We ran HSE06 on missing N atom near the interface of a SiO2 film on GaN(1-100) (4.4 Å into the GaN from interface 2, site bonded to 4 Ga) (remark: one site in one model; a metastable level; this method missed its lab check) and found that its Franck–Condon (vertical) charge transition level, +2 → +1, above the GaN valence band edge is 1.29 eV, its energy gained by relaxing the defect in charge state +1 from the geometry of charge state +2 is 0.96 eV, its Franck–Condon (vertical) charge transition level, +1 → +2, above the GaN valence band edge is -0.38 eV, its energy gained by relaxing the defect in charge state +2 from the geometry of charge state +1 is 0.71 eV and its configuration coordinate displacement ΔQ for the +2/+1 transition is 3.8 amu^½ Å.